Simulation summary

CaCuPt2O6 (calcium copper platinum oxide) [Cmmm], temperature: 300
functional: r2SCAN+U
share of the heat-carrying phonons' scattering that is by four-phonon collisions at 300 K by the Boltzmann equation in r2SCAN+U: 5.0 %
free path beyond which half of the heat is carried at 300 K by the Boltzmann equation in r2SCAN+U: 130.6 nm

MgNiO2 (magnesium nickel oxide) [R-3m], temperature: 300, grain: 20
functional: r2SCAN+U
share of the heat-carrying phonons' scattering that is by four-phonon collisions at 300 K by the Boltzmann equation in r2SCAN+U: 6.0 %
free path beyond which half of the heat is carried at 300 K by the Boltzmann equation in r2SCAN+U: 46.9 nm

ilmenite-type NiMnO3, temperature: 300
functional: r2SCAN+U
share of the heat-carrying phonons' scattering that is by four-phonon collisions at 300 K by the Boltzmann equation in r2SCAN+U: 3.0 %
free path beyond which half of the heat is carried at 300 K by the Boltzmann equation in r2SCAN+U: 97.1 nm

MnV2O6 [C2/m], temperature: 300
functional: r2SCAN+U
share of the heat-carrying phonons' scattering that is by four-phonon collisions at 300 K by the Boltzmann equation in r2SCAN+U: 14.9 %
free path beyond which half of the heat is carried at 300 K by the Boltzmann equation in r2SCAN+U: 3.9 nm

Zn4MoO5 (zinc molybdenum oxide) [P42/mmc], temperature: 300
functional: r2SCAN+U
share of the heat-carrying phonons' scattering that is by four-phonon collisions at 300 K by the Boltzmann equation in r2SCAN+U: 11.0 %
free path beyond which half of the heat is carried at 300 K by the Boltzmann equation in r2SCAN+U: 62.0 nm
rise in the lattice thermal conductivity in r2SCAN+U at 300 K with one isotope of each element: 9.2 %

NiSi(BO3)2 [R-3], temperature: 300
functional: r2SCAN+U
share of the heat-carrying phonons' scattering that is by four-phonon collisions at 300 K by the Boltzmann equation in r2SCAN+U: 3.7 %
free path beyond which half of the heat is carried at 300 K by the Boltzmann equation in r2SCAN+U: 56.7 nm

Co2(TeO3)Cl2 [P21/m]
functional: r2SCAN+U+rVV10
share of the heat-carrying phonons' scattering that is by four-phonon collisions at 300 K by the Boltzmann equation in r2SCAN+U: 11.0 %
free path beyond which half of the heat is carried at 300 K by the Boltzmann equation in r2SCAN+U: 24.7 nm

Mn4B6O13 [I-43m], temperature: 300
functional: r2SCAN+U
share of the heat-carrying phonons' scattering that is by four-phonon collisions at 300 K by the Boltzmann equation in r2SCAN+U: 5.0 %
free path beyond which half of the heat is carried at 300 K by the Boltzmann equation in r2SCAN+U: 136.0 nm

Cu2Pd3O5 (copper palladium oxide) [Cccm], temperature: 300
functional: r2SCAN+U
share of the heat-carrying phonons' scattering that is by four-phonon collisions at 300 K by the Boltzmann equation in r2SCAN+U: 9.8 %
free path beyond which half of the heat is carried at 300 K by the Boltzmann equation in r2SCAN+U: 188.7 nm
rise in the lattice thermal conductivity in r2SCAN+U at 300 K with one isotope of each element: 6.5 %

delafossite CuAlO2 [R-3m], temperature: 300
functional: r2SCAN+U
share of the heat-carrying phonons' scattering that is by four-phonon collisions at 300 K by the Boltzmann equation in r2SCAN+U: 9.8 %
free path beyond which half of the heat is carried at 300 K by the Boltzmann equation in r2SCAN+U: 71.6 nm

KMnFeO4 (potassium manganese iron oxide) [P21/m], temperature: 300
functional: r2SCAN+U
share of the heat-carrying phonons' scattering that is by four-phonon collisions at 300 K by the Boltzmann equation in r2SCAN+U: 7.9 %
free path beyond which half of the heat is carried at 300 K by the Boltzmann equation in r2SCAN+U: 15.9 nm

Y4Ni3ZrO14 (yttrium nickel zirconium oxide) [Pmna]
functional: r2SCAN+U
share of the heat-carrying phonons' scattering that is by four-phonon collisions at 300 K by the Boltzmann equation in r2SCAN+U: 13.8 %

Er3Ni2Sb3O14 [C2], temperature: 300
functional: r2SCAN+U
share of the heat-carrying phonons' scattering that is by four-phonon collisions at 300 K by the Boltzmann equation in r2SCAN+U: 11.5 %
free path beyond which half of the heat is carried at 300 K by the Boltzmann equation in r2SCAN+U: 35.7 nm

Fe3InO6 [Ia-3], temperature: 300, grain: 50
functional: r2SCAN+U
share of the heat-carrying phonons' scattering that is by four-phonon collisions at 300 K by the Boltzmann equation in r2SCAN+U: 3.6 %
free path beyond which half of the heat is carried at 300 K by the Boltzmann equation in r2SCAN+U: 71.4 nm
share of the lattice thermal conductivity in r2SCAN+U at 300 K that is left in grains of 50 nm: 50 %

Cu3Ta7O19 [P21/m], temperature: 300
functional: r2SCAN+U
share of the heat-carrying phonons' scattering that is by four-phonon collisions at 300 K by the Boltzmann equation in r2SCAN+U: 17.5 %
free path beyond which half of the heat is carried at 300 K by the Boltzmann equation in r2SCAN+U: 2.9 nm

FeAsO4 [Cmmm], temperature: 300
functional: r2SCAN+U
share of the heat-carrying phonons' scattering that is by four-phonon collisions at 300 K by the Boltzmann equation in r2SCAN+U: 6.2 %
free path beyond which half of the heat is carried at 300 K by the Boltzmann equation in r2SCAN+U: 42.5 nm